First-principles data

Q: What does ωB97M-V/SMD//B3LYP-D4 give for the reaction of Si(OH)3–N(CH3)SiH3 (model compound for SiCN) with HF and the H3O⁺ ion that cleaves the Si–N linkage in water (3 further explicit waters, etchant at 1 mol/L, its parts already together, associative path) (remark: this method missed its lab check)?
A: The Gibbs energy of the reactant complex relative to the separated reactants (25 °C) is 3.3 kJ/mol, the Gibbs energy of the first transition state relative to the separated reactants (Si-F forms and H transfer, 25 °C) is 11.0 kJ/mol, the Gibbs energy of the intermediate relative to the separated reactants (adduct, 25 °C) is -32.5 kJ/mol, the Gibbs energy of the second transition state relative to the separated reactants (Si-N breaks, 25 °C) is -9.9 kJ/mol and the Gibbs energy of the product complex relative to the separated reactants (25 °C) is -82.2 kJ/mol.